First-principles data

* Cu2O(100) with 5.6 bridging OH per nm² (a model of copper's native oxide) versus amorphous SiO2 with 4.1 OH per nm², initial uptake of tricarbonyl(trimethylenemethane)ruthenium after the inhibitor butanethiol (100 Pa; a full layer wherever it stays), precursor at 10 Pa: transition-state theory on rev-vdW-DF2//r2SCAN+rVV10 (no better than guessing on published processes) (remark: this method missed its lab check on sticking probabilities; first steps on ideal surfaces, not a film's selectivity; one patch of a glass that a learned potential made; the limits are for a further step that takes 1 s or no time; the reference surface relaxed to a lower form; the slab has a lower form; this approach missed its lab check on selectivity; uptake on oxidised Cu may be too low) lower limit of log10 of the uptake rate on oxidised Cu over that on SiO2 (250 °C) -57.0, lower limit of log10 of the uptake rate on oxidised Cu over that on SiO2 (350 °C) -47.7, upper limit of log10 of the uptake rate on oxidised Cu over that on SiO2 (250 °C) -54.7, upper limit of log10 of the uptake rate on oxidised Cu over that on SiO2 (350 °C) -43.7